When Al_Ni in a-Ni55W45 (mean across local environments, one per site) is calculated with PBEsol on r2SCAN geometries (remark: not checked against measurements; a learned potential made the glass; only 2 sites gave a value; sites were chosen for an easy hop of the host's atom), the binding energy to a neighboring Ni vacancy (positive = attractive) is -0.12 eV.
When the reaction O-H* + MoCl5 → O-MoCl4* + HCl at a full inhibitor layer of phenol (bound by phenol + OH* → C6H5O* + H2O; 3.6 per nm²) on amorphous Al2O3 with 7.2×10¹⁴ OH/cm² (supercell area 1.11 nm², p_gas = 10 Pa) is calculated with transition-state theory on HSE06-D3(BJ)//r2SCAN+rVV10 (remark: not checked against measurements; from a constrained structure, not a true saddle; its electronic state is in doubt; one patch of a glass that a learned potential made; the slab has a lower form; with estimated vibrations), the log10 of the net rate per site in s⁻¹ at 250 °C, ignoring competing reactions is -19.8, the log10 of the net rate per site in s⁻¹ at 400 °C, ignoring competing reactions is -15.9 and the log10 of the net rate per site in s⁻¹ at 550 °C, ignoring competing reactions is -13.4.
We ran HSE06 on r2SCAN geometries on a Ga atom (bonded to 5 O; 3.92 Å from the defect) at an O vacancy holding one H (charge -1; as H on metal; the missing O was bonded to 2 Ga and 1 Zn; nearest metals Ga at 1.6 Å, Zn at 1.6 Å, Ga at 1.9 Å, Zn at 3.6 Å and Ga at 3.8 Å) in non-crystalline InGaZnO4 (remark: such values missed their lab check; a learned potential made the glass; metals trap two of the electrons, and in HSE06 such forms are almost never as stable as charge +1; includes a lasting rearrangement of the glass) and found that its gallium-71 quadrupolar coupling C_Q is -17.0 MHz.
We ran r2SCAN meta-GGA on polar orthorhombic (Pca21) Hf0.5Zr0.5O2 with Ge on 6.25% of the cation sites (clamped to the polar phase's (001) plane at -1% biaxial strain, in its own lowest orientation, one quasi-random Hf15Zr15Ge2O64 cell) (remark: not checked against measurements) and found that its energy above the polar Pca2_1 film is 0.0 meV per formula unit.